Q: What does r2SCAN molecular dynamics give for the recoil ejection of Ta from the surface of bare cubic TaN(100) (kick along the outward normal to the Ta atom, which has 5 Ta-N bonds to the surface and lies 0.35 Å below the highest atom, 0.77 nm² cell at 0 K, one trajectory after a recoil of 9.477 eV)?
A: The maximum restoring force on the Ta atom is 4.65 eV/Å, the displacement of Ta along the outward surface normal at the maximum restoring force is 1.62 angstrom, the angle between the flight direction and the surface normal as the Ta comes clear is 8 °, the E_kin,∥(Ta) on clearing the surface is 0.01 eV, the slab kinetic energy as the Ta atom clears the surface is 0.72 eV and the maximum displacement magnitude among slab atoms when the Ta recoil has just cleared the surface is 0.18 angstrom.